Relaxed structures from a DFT study of Si on Sb's site at the Ga core of the 90° Shockley partial in GaSb (F-43m)

They can include metastable forms and reference structures, such as a clean host or a free molecule. Learned potentials proposed many of the starting structures, and made any amorphous part.

The defect in the dipole's cell (Ga288Sb287Si, charge -1), relaxed in r2SCAN:
576
Lattice="21.2393 -21.3152 0.0118 23.7565 21.3152 -0.032 0 0 17.3492" pbc="T T T"
Sb 22.123 -18.208 0.012
Ga 24.6 -17.312 0.011
Sb 24.49 -14.654 0.008
Sb 16.974 -14.631 0.009
Ga 19.486 -13.744 0.013
Ga 26.958 -13.723 0.001
Sb 11.885 -11.082 0.018
Sb 19.443 -11.083 0.009
Sb 26.92 -11.08 -0.001
Ga 21.953 -10.203 0.006
Sb 29.426 -7.566 -0.006
Sb 21.98 -7.543 0.006
Ga 24.487 -6.656 0.002
Ga 31.917 -6.704 0.016
Ga 9.314 -6.604 0.001
Ga 16.964 -6.63 0.003
Sb 31.964 -4.052 0.015
Sb 24.603 -3.994 0
Sb 9.276 -3.942 0.002
Ga 4.157 -3.105 0.016
Ga 19.614 -3.115 -0.006
Ga 27.114 -3.097 -0.007
Sb 19.996 -0.468 -0.002
Ga 1.236 0.448 0.034
Sb 22.847 3.099 -0.003
Sb 38.352 3.067 0.005
Sb 15.513 3.22 -0.002
Ga 17.988 4.046 0
Ga 25.37 4.01 -0.004
Ga 40.849 4.024 -0.01
Sb 33.099 6.612 0.023
Sb 18.063 6.681 0.004
Sb 25.496 6.667 -0.002
Ga 35.629 7.539 -0.007
Ga 20.545 7.561 -0.003
Ga 28.019 7.551 0.002
Sb 20.572 10.208 0.001
Sb 28.064 10.214 -0.002
Ga 15.607 11.043 0.025
Ga 23.058 11.108 -0.008
Ga 30.582 11.106 0.011
Sb 23.024 13.764 -0.01
Sb 30.565 13.774 -0.005
Ga 18.053 14.573 -0.015
Ga 25.516 14.657 -0.012
Sb 25.414 17.315 -0.018
Ga 20.404 18.184 -0.016
Sb 3.778 -0.449 0.096
Ga 8.621 0.414 0.064
Ga 33.072 3.918 0.069
Sb 15.582 13.68 0.067
Ga 34.464 -3.261 0.187
Ga 14.946 0.655 0.321
Sb 34.983 -0.681 0.693
Ga 12.653 0.636 1.313
Sb 37.622 -0.654 1.919
Sb 13.224 -3.857 1.964
Sb 11.877 3.133 2.017
Sb 30.626 -11.104 2.143
Ga 13.191 -6.539 2.083
Ga 15.849 -3.066 2.13
Sb 31.1 -0.496 2.121
Sb 23.719 -0.445 2.149
Ga 26.27 0.46 2.092
Ga 42.516 0.475 2.139
Ga 7.037 4.046 2.118
Ga 14.284 4.133 2.13
Ga 9.419 7.583 2.095
Ga 24.126 18.194 2.148
Sb 18.39 -18.189 2.178
Ga 20.882 -17.292 2.182
Sb 20.754 -14.64 2.177
Sb 28.192 -14.629 2.151
Ga 15.657 -13.781 2.177
Ga 23.248 -13.756 2.173
Sb 15.647 -11.091 2.165
Sb 23.201 -11.1 2.17
Ga 33.125 -10.291 2.159
Ga 18.174 -10.199 2.18
Ga 25.691 -10.204 2.171
Ga 10.627 -10.148 2.191
Sb 33.113 -7.664 2.165
Sb 25.713 -7.552 2.169
Sb 10.643 -7.453 2.172
Sb 18.205 -7.528 2.182
Ga 20.733 -6.657 2.177
Ga 28.207 -6.674 2.161
Sb 5.476 -3.965 2.189
Sb 20.847 -3.993 2.175
Sb 28.298 -4.017 2.162
Ga 38.004 -3.269 2.167
Ga 30.793 -3.155 2.186
Ga 23.377 -3.095 2.163
Ga 7.996 -3.027 2.208
Sb 16.402 -0.444 2.238
Ga 18.89 0.438 2.199
Ga 5.097 0.451 2.247
Sb 4.599 3.095 2.168
Sb 19.143 3.096 2.172
Sb 26.631 3.107 2.152
Ga 36.935 3.868 2.166
Ga 21.637 3.997 2.169
Ga 29.202 3.97 2.16
Sb 29.294 6.645 2.162
Sb 36.885 6.577 2.155
Sb 14.348 6.746 2.167
Sb 21.76 6.654 2.166
Ga 31.84 7.512 2.205
Ga 16.842 7.553 2.173
Ga 24.257 7.562 2.166
Sb 16.852 10.187 2.188
Sb 24.303 10.222 2.165
Sb 31.872 10.206 2.178
Ga 19.327 11.084 2.17
Ga 26.809 11.119 2.164
Sb 19.29 13.732 2.169
Sb 26.791 13.782 2.16
Ga 21.764 14.635 2.16
Ga 29.303 14.685 2.164
Sb 21.655 17.289 2.15
Sb 23.777 20.853 2.158
Ga 35.587 -6.817 2.276
Sb 34.287 3.013 2.291
Sb 35.56 -4.185 2.375
Sb 7.688 -0.364 2.405
Ga 33.546 0.447 2.609
Sb 12.669 -0.386 3.86
Ga 12.096 -2.985 4.207
Sb 41.229 -0.462 4.244
Ga 29.867 0.449 4.242
Ga 38.655 0.455 4.202
Ga 10.677 4.094 4.215
Sb 10.656 6.726 4.249
Sb 22.132 -18.203 4.349
Ga 24.609 -17.307 4.35
Sb 24.484 -14.658 4.343
Sb 16.97 -14.645 4.341
Ga 19.484 -13.757 4.343
Ga 26.963 -13.771 4.335
Sb 19.446 -11.097 4.34
Sb 26.907 -11.124 4.334
Ga 29.389 -10.256 4.319
Ga 14.396 -10.15 4.331
Ga 21.956 -10.214 4.34
Sb 21.986 -7.555 4.337
Sb 29.38 -7.622 4.329
Sb 14.411 -7.46 4.301
Ga 31.879 -6.85 4.333
Ga 24.488 -6.657 4.334
Sb 31.879 -4.233 4.33
Sb 24.599 -4 4.328
Ga 4.13 -3.119 4.347
Ga 19.612 -3.09 4.349
Ga 27.105 -3.107 4.326
Sb 3.764 -0.459 4.348
Sb 27.378 -0.452 4.302
Ga 1.255 0.458 4.327
Sb 15.434 3.092 4.276
Sb 22.863 3.103 4.333
Sb 38.32 3.1 4.319
Sb 8.208 3.22 4.323
Ga 17.918 3.978 4.334
Ga 25.388 4.006 4.324
Ga 40.845 4.011 4.306
Sb 18.033 6.633 4.34
Sb 25.513 6.671 4.327
Ga 20.52 7.529 4.333
Ga 35.63 7.516 4.335
Ga 13.127 7.592 4.334
Ga 28.036 7.565 4.326
Sb 13.117 10.216 4.34
Sb 20.559 10.182 4.333
Sb 28.089 10.238 4.327
Ga 23.044 11.093 4.334
Ga 30.613 11.149 4.336
Sb 23.013 13.749 4.329
Sb 30.626 13.836 4.327
Ga 18.053 14.595 4.347
Ga 25.505 14.642 4.325
Sb 25.395 17.298 4.317
Ga 20.412 18.201 4.314
Sb 11.883 -11.1 4.353
Ga 16.959 -6.607 4.355
Ga 9.398 -6.497 4.352
Sb 39.218 -4.072 4.361
Sb 17.041 -3.936 4.359
Sb 9.423 -3.788 4.354
Sb 19.981 -0.442 4.421
Ga 15.151 0.419 4.387
Ga 22.53 0.451 4.359
Sb 30.432 3.065 4.357
Sb 33.092 6.598 4.406
Ga 15.618 11.027 4.366
Sb 15.603 13.656 4.406
Ga 34.289 -3.289 4.541
Ga 33.054 3.902 4.466
Ga 8.793 0.65 4.685
Sb 33.8 -0.694 5.064
Ga 11.076 0.636 5.692
Sb 31.149 -0.668 6.262
Sb 37.666 -0.502 6.434
Ga 42.496 0.459 6.419
Sb 11.818 3.13 6.369
Ga 9.431 7.566 6.44
Sb 18.362 -18.201 6.513
Ga 20.862 -17.306 6.516
Sb 20.741 -14.65 6.517
Sb 28.19 -14.618 6.52
Ga 23.238 -13.768 6.514
Ga 15.706 -13.737 6.511
Sb 15.675 -11.068 6.496
Sb 23.19 -11.111 6.512
Sb 30.631 -11.11 6.485
Ga 33.117 -10.256 6.52
Ga 10.627 -10.161 6.524
Ga 18.198 -10.194 6.509
Ga 25.68 -10.22 6.501
Sb 25.694 -7.57 6.506
Sb 33.108 -7.628 6.529
Sb 10.636 -7.467 6.524
Sb 18.231 -7.533 6.505
Ga 20.753 -6.657 6.507
Ga 28.187 -6.711 6.5
Ga 13.174 -6.55 6.494
Sb 28.247 -4.066 6.503
Sb 5.438 -4.003 6.51
Sb 20.873 -3.999 6.503
Sb 13.215 -3.86 6.486
Ga 30.738 -3.27 6.478
Ga 37.962 -3.168 6.509
Ga 7.937 -3.055 6.507
Ga 23.398 -3.101 6.503
Sb 23.747 -0.453 6.515
Ga 26.254 0.478 6.494
Sb 4.598 3.11 6.51
Sb 19.119 3.087 6.508
Sb 26.613 3.122 6.503
Ga 14.303 3.993 6.463
Ga 21.629 3.984 6.498
Ga 29.164 4.008 6.496
Ga 37.041 3.994 6.527
Ga 7.047 4.061 6.52
Sb 14.328 6.645 6.483
Sb 21.753 6.646 6.501
Sb 29.279 6.672 6.505
Sb 36.951 6.662 6.502
Ga 16.813 7.519 6.51
Ga 24.256 7.546 6.497
Ga 31.817 7.55 6.541
Sb 16.841 10.162 6.532
Sb 24.3 10.206 6.499
Sb 31.861 10.23 6.516
Ga 19.323 11.056 6.503
Ga 26.805 11.098 6.497
Sb 19.299 13.703 6.5
Sb 26.778 13.759 6.493
Ga 21.764 14.643 6.496
Ga 29.286 14.653 6.491
Sb 21.66 17.302 6.487
Ga 24.135 18.206 6.486
Sb 23.805 20.869 6.463
Ga 35.595 -6.805 6.579
Sb 35.567 -4.173 6.648
Ga 15.81 -3.011 6.555
Sb 7.34 -0.439 6.612
Ga 4.862 0.447 6.557
Ga 18.667 0.444 6.582
Sb 34.52 3.065 6.636
Sb 16.064 -0.35 6.74
Ga 35.238 0.492 6.943
Sb 11.078 -0.419 8.206
Ga 30.131 0.453 8.545
Sb 14.444 -7.51 8.644
Ga 11.724 -3.01 8.579
Sb 27.545 -0.456 8.596
Sb 41.387 -0.465 8.625
Ga 38.903 0.439 8.554
Sb 30.47 3.095 8.637
Ga 10.69 4.073 8.561
Sb 10.648 6.703 8.608
Ga 13.131 7.548 8.648
Sb 22.122 -18.207 8.687
Ga 24.6 -17.311 8.687
Sb 24.49 -14.654 8.683
Sb 16.974 -14.631 8.688
Ga 19.486 -13.745 8.689
Ga 26.958 -13.721 8.676
Sb 11.882 -11.089 8.699
Sb 19.444 -11.084 8.687
Sb 26.92 -11.079 8.673
Ga 14.408 -10.185 8.67
Ga 21.954 -10.204 8.681
Ga 29.412 -10.212 8.653
Sb 29.425 -7.565 8.668
Sb 21.982 -7.544 8.685
Ga 24.488 -6.655 8.678
Ga 31.916 -6.703 8.69
Ga 9.312 -6.618 8.7
Ga 16.984 -6.644 8.677
Sb 31.963 -4.052 8.689
Sb 39.209 -4.101 8.653
Sb 9.219 -3.955 8.7
Sb 17.097 -3.984 8.675
Sb 24.602 -3.994 8.68
Ga 4.158 -3.104 8.696
Ga 19.646 -3.111 8.678
Ga 27.113 -3.097 8.669
Sb 20.003 -0.463 8.678
Ga 1.234 0.449 8.71
Ga 22.515 0.454 8.659
Sb 8.27 3.1 8.659
Sb 22.849 3.102 8.672
Sb 38.351 3.067 8.68
Sb 15.511 3.223 8.676
Ga 33.072 3.915 8.744
Ga 17.988 4.048 8.677
Ga 25.372 4.011 8.671
Ga 40.848 4.024 8.665
Sb 33.097 6.609 8.698
Sb 18.063 6.682 8.679
Sb 25.497 6.668 8.673
Ga 35.629 7.532 8.67
Ga 20.546 7.562 8.672
Ga 28.019 7.55 8.677
Sb 13.124 10.177 8.656
Sb 20.573 10.209 8.676
Sb 28.063 10.214 8.674
Ga 15.607 11.042 8.699
Ga 23.059 11.108 8.667
Ga 30.582 11.102 8.689
Sb 15.583 13.68 8.741
Sb 23.025 13.765 8.665
Sb 30.56 13.771 8.672
Ga 18.054 14.573 8.659
Ga 25.518 14.657 8.664
Sb 25.415 17.315 8.657
Ga 20.405 18.184 8.657
Sb 3.776 -0.448 8.775
Ga 8.605 0.419 8.754
Ga 34.463 -3.261 8.862
Ga 14.944 0.662 9.027
Sb 34.983 -0.681 9.368
Ga 12.659 0.636 10.039
Sb 37.622 -0.653 10.594
Sb 13.218 -3.85 10.728
Sb 11.877 3.136 10.703
Sb 28.191 -14.626 10.827
Ga 23.248 -13.756 10.849
Sb 23.202 -11.1 10.846
Sb 30.627 -11.103 10.817
Ga 33.126 -10.291 10.833
Ga 25.691 -10.204 10.846
Sb 33.113 -7.664 10.838
Sb 25.714 -7.552 10.844
Ga 28.207 -6.674 10.835
Ga 13.19 -6.536 10.782
Sb 28.299 -4.017 10.837
Ga 38.004 -3.269 10.841
Ga 15.849 -3.062 10.833
Ga 23.377 -3.095 10.846
Sb 31.1 -0.496 10.797
Sb 23.719 -0.445 10.828
Ga 26.27 0.46 10.769
Ga 42.515 0.475 10.814
Sb 4.598 3.097 10.844
Sb 19.143 3.097 10.848
Sb 26.631 3.107 10.827
Ga 36.936 3.868 10.842
Ga 7.035 4.05 10.797
Ga 21.637 3.998 10.844
Ga 29.202 3.97 10.835
Ga 14.285 4.136 10.813
Sb 29.294 6.645 10.837
Sb 36.884 6.577 10.833
Sb 14.349 6.748 10.843
Sb 21.76 6.654 10.841
Ga 9.419 7.584 10.771
Ga 16.843 7.554 10.85
Ga 24.257 7.562 10.841
Sb 24.303 10.222 10.84
Ga 19.328 11.085 10.845
Ga 26.808 11.118 10.84
Sb 19.29 13.732 10.843
Sb 26.791 13.781 10.836
Ga 21.764 14.636 10.835
Ga 29.302 14.684 10.846
Sb 21.655 17.289 10.824
Ga 24.126 18.194 10.823
Sb 23.776 20.853 10.833
Sb 18.39 -18.189 10.854
Ga 20.882 -17.292 10.857
Sb 20.754 -14.639 10.853
Ga 15.657 -13.781 10.858
Sb 15.648 -11.091 10.855
Ga 18.175 -10.198 10.857
Ga 10.626 -10.148 10.873
Sb 10.643 -7.454 10.865
Sb 18.205 -7.527 10.869
Ga 35.587 -6.817 10.95
Ga 20.733 -6.656 10.855
Sb 5.469 -3.966 10.875
Sb 20.847 -3.993 10.869
Ga 30.793 -3.155 10.861
Ga 7.987 -3.028 10.928
Sb 16.407 -0.441 10.929
Ga 18.893 0.439 10.88
Ga 5.094 0.452 10.926
Ga 31.84 7.512 10.881
Sb 16.853 10.188 10.863
Sb 31.871 10.206 10.855
Sb 35.56 -4.185 11.049
Sb 34.287 3.014 10.967
Sb 7.684 -0.362 11.094
Ga 33.546 0.448 11.284
Sb 12.68 -0.434 12.562
Sb 41.229 -0.462 12.919
Ga 29.868 0.45 12.918
Ga 38.655 0.456 12.877
Ga 10.675 4.099 12.897
Sb 10.656 6.729 12.925
Sb 22.131 -18.203 13.024
Ga 24.609 -17.307 13.026
Sb 24.484 -14.657 13.018
Sb 16.971 -14.645 13.019
Ga 19.484 -13.755 13.019
Ga 26.962 -13.77 13.011
Sb 11.885 -11.092 13.034
Sb 19.446 -11.095 13.018
Sb 26.907 -11.123 13.009
Ga 29.389 -10.255 12.993
Ga 21.955 -10.213 13.015
Ga 14.392 -10.122 13.012
Sb 21.985 -7.555 13.016
Sb 29.38 -7.622 13.003
Sb 14.389 -7.429 13.015
Ga 31.88 -6.85 13.007
Ga 24.487 -6.658 13.01
Ga 16.938 -6.592 13.029
Sb 31.88 -4.233 13.004
Sb 39.218 -4.071 13.036
Sb 24.602 -4.001 13.007
Sb 9.459 -3.781 13.047
Ga 4.124 -3.12 13.03
Ga 19.58 -3.092 13.033
Ga 27.106 -3.107 13.002
Sb 3.761 -0.46 13.026
Sb 27.379 -0.452 12.978
Ga 22.524 0.449 13.036
Ga 1.254 0.458 13.002
Sb 15.435 3.09 12.954
Sb 22.861 3.101 13.009
Sb 30.432 3.066 13.032
Sb 38.32 3.1 12.995
Sb 8.209 3.22 12.998
Ga 17.917 3.976 13.011
Ga 25.386 4.006 12.999
Ga 40.845 4.011 12.982
Sb 18.033 6.632 13.016
Sb 25.512 6.67 13.003
Ga 20.519 7.529 13.008
Ga 35.63 7.524 13.012
Ga 13.127 7.595 13.009
Ga 28.035 7.565 13.002
Sb 13.118 10.218 13.014
Sb 20.558 10.182 13.008
Sb 28.089 10.237 13.003
Ga 15.618 11.029 13.04
Ga 23.043 11.092 13.009
Ga 30.612 11.152 13.013
Sb 23.011 13.749 13.004
Sb 30.629 13.838 13.005
Ga 18.053 14.596 13.021
Ga 25.503 14.642 13.001
Sb 25.391 17.298 12.994
Ga 20.411 18.201 12.988
Ga 9.398 -6.486 13.05
Sb 16.999 -3.924 13.079
Ga 12.202 -3.053 13.076
Sb 19.976 -0.446 13.102
Ga 15.142 0.417 13.08
Ga 33.055 3.905 13.141
Sb 33.093 6.601 13.082
Sb 15.603 13.656 13.081
Ga 34.289 -3.289 13.215
Ga 8.812 0.653 13.367
Sb 33.801 -0.694 13.739
Ga 11.096 0.627 14.377
Sb 31.15 -0.668 14.937
Sb 11.822 3.128 15.042
Sb 37.666 -0.502 15.109
Ga 42.495 0.458 15.094
Ga 14.304 3.998 15.137
Ga 9.43 7.569 15.114
Sb 23.803 20.869 15.138
Sb 18.362 -18.202 15.187
Ga 20.861 -17.306 15.191
Sb 20.741 -14.65 15.192
Sb 28.191 -14.618 15.195
Ga 23.238 -13.768 15.189
Ga 15.705 -13.729 15.185
Sb 15.672 -11.06 15.169
Sb 23.189 -11.111 15.187
Sb 30.631 -11.108 15.16
Ga 33.117 -10.255 15.195
Ga 18.194 -10.184 15.183
Ga 25.68 -10.221 15.176
Ga 10.633 -10.13 15.198
Sb 25.695 -7.571 15.18
Sb 33.108 -7.628 15.204
Sb 18.218 -7.524 15.179
Sb 10.678 -7.435 15.2
Ga 20.743 -6.656 15.181
Ga 28.188 -6.711 15.175
Ga 13.175 -6.326 15.169
Sb 28.25 -4.067 15.178
Sb 5.442 -4.002 15.187
Sb 20.863 -3.998 15.177
Si 13.208 -3.868 15.153
Ga 30.739 -3.27 15.153
Ga 37.962 -3.168 15.184
Ga 7.948 -3.067 15.179
Ga 15.572 -3.076 15.231
Ga 23.39 -3.102 15.177
Sb 23.745 -0.454 15.191
Ga 4.869 0.446 15.23
Ga 26.252 0.478 15.169
Sb 4.6 3.11 15.185
Sb 19.113 3.073 15.183
Sb 26.613 3.122 15.178
Ga 21.622 3.979 15.173
Ga 29.164 4.011 15.171
Ga 37.041 3.997 15.201
Ga 7.048 4.061 15.194
Sb 14.329 6.648 15.157
Sb 21.751 6.642 15.176
Sb 29.282 6.675 15.18
Sb 36.952 6.665 15.177
Ga 16.814 7.521 15.184
Ga 24.253 7.544 15.171
Ga 31.82 7.559 15.216
Sb 16.841 10.163 15.207
Sb 24.299 10.205 15.173
Sb 31.87 10.241 15.19
Ga 19.323 11.056 15.177
Ga 26.804 11.097 15.172
Sb 19.298 13.703 15.174
Sb 26.777 13.759 15.167
Ga 21.762 14.643 15.171
Ga 29.284 14.654 15.166
Sb 21.658 17.302 15.163
Ga 24.131 18.206 15.162
Ga 35.595 -6.804 15.254
Sb 35.567 -4.173 15.322
Sb 7.344 -0.448 15.28
Ga 18.64 0.427 15.258
Sb 34.521 3.066 15.31
Sb 16.045 -0.408 15.412
Ga 35.238 0.493 15.618
Sb 11.078 -0.47 16.858
Ga 11.83 -3.087 17.035
Ga 38.903 0.439 17.229
Ga 30.132 0.453 17.219
Ga 10.691 4.077 17.229
Ga 14.404 -10.157 17.336
Ga 29.412 -10.212 17.328
Sb 14.425 -7.481 17.275
Sb 39.208 -4.101 17.329
Sb 17.057 -3.973 17.3
Sb 27.546 -0.456 17.27
Sb 41.387 -0.465 17.301
Ga 22.507 0.452 17.332
Sb 8.274 3.096 17.329
Sb 30.47 3.096 17.311
Sb 10.648 6.706 17.281
Ga 13.131 7.55 17.322
Sb 13.124 10.178 17.331
